| formula | symmetry | functional | result |
|---|---|---|---|
| CaNi2Al | P63/mmc | r²SCAN | C11 163 GPa; C12 69.1 GPa; C13 24.8 GPa; C33 97.4 GPa; C44 19.5 GPa |
| Pt4Au2Si7 | C2/m | r²SCAN | mean atomic volume 16.5 Å³ per atom |
| C8H16Cl6O5Re2 | P-1 | r2SCAN+rVV10 | occupation n_2p per O atom 4.4; DOS-weighted average of E − E_VBM over occupied O 2p states -4.98 eV; occupation n_3p per Cl atom 5.4; DOS-weighted average of E − E_VBM over occupied Cl 3p states -2.63 eV |
| Zr2Mn3Ir | R-3m | r²SCAN | magnitude of the Mn quadrupole coupling constant 28.8 MHz; frequency of the uppermost Mn NQR line 8.43 MHz |
| Ti3MoPt | Cmcm | r²SCAN | N(EF) including spin-orbit coupling 0.62 per eV per atom |
| NaTiSi2O6 | P-1 | r2SCAN+U | electron DOS effective mass 13 m_0; effective density of states for electrons at room temperature 1.1e+21 per cm³; energy separation to the next conduction band of the same spin 0.06 eV; hole effective mass mh* 48 m_0; hole density-of-states effective mass 18 m_0; valence-band effective DOS at room temperature 1.9e+21 per cm³ |
| La2Au3ZnSi4 | P-4m2 | r²SCAN | reflectance at 450 nm 53 %; reflectance at 550 nm 51 %; reflectance at 633 nm 49 %; reflectance at 650 nm 49 % |
| NaGaSeS | Cc | r2SCAN+rVV10 | DOS-weighted average of E − E_VBM over occupied S 3p states -2.05 eV |
| C19H12BrN | P-1 | r2SCAN+rVV10 | mean C Bader volume 10.4 Å³; mean H Bader volume 6.6 Å³; mean N Bader volume 15.1 Å³; mean Br Bader volume 33.9 Å³ |
| Tl2Pb2OsO6 | C2/m | r²SCAN | mean Tl Bader volume 28.1 Å³; mean Pb Bader volume 21.8 Å³; mean Os Bader volume 10.4 Å³; mean O Bader volume 14.0 Å³ |
| YScNb2Ge2 | P4mm | r²SCAN | ε2^inter(0.5 eV) 25; ε2^inter(0.75 eV) 17; ε2^inter(1 eV) 16; ε2^inter(1.25 eV) 19; ε2^inter(1.5 eV) 22; ε2^inter(2 eV) 19 |
| C10H16F6N10O2Si | P-1 | r2SCAN+rVV10 | NN O–H separation 0.97 Å; NN N–H separation 1.02 Å; NN C–H separation 1.08 Å; NN C–N separation 1.31 Å; NN Si–F separation 1.68 Å |
| CaYRh4 | F-43m | r²SCAN | unscreened Drude ħω_p 4.58 eV; ħω of the lowest plasmon 9.86 eV; plasmonic figure of merit −ε′/ε″ at 633 nm 0.86; percentage of solar radiation absorbed by an opaque slab 32 %; luminous transmittance T_lum for a 10 nm thin film 24 %; mean interband ε″ (800–2500 nm) 53 |
| Zr2Rh4Pd2B | I4/mmm | r²SCAN | mean Zr Bader volume 12.6 Å³; mean Rh Bader volume 16.9 Å³; mean Pd Bader volume 16.4 Å³; mean B Bader volume 5.7 Å³ |
| K2Ni3Se4 | Fmmm | r2SCAN shifted to the HSE06 gap | calculated absorption threshold measured from the band-gap energy 0.47 eV; lowest photon energy with direct absorption coefficient α_dir ≥ 10 μm⁻¹ 2.48 eV; direct contribution to the absorption coefficient at 589 nm 1.2 per μm; ideal solar cell efficiency for a 0.5 μm thick absorber with direct absorption only 16.1 % |
| Rb3Mg2SnBr9 | P-3m1 | r2SCAN+rVV10 | DOS-weighted average of E − E_VBM over occupied Br 4p states -2.26 eV |